DFT results

Compound, Space group, Functional, Remark, Energy of mixing from BiSCl and BiSeCl in the Pnma structure [meV/atom]
Bi4Se3SCl4, Pm, r2SCAN+D4, doubtful: the cell and its end members may not have kept one structure, 2.823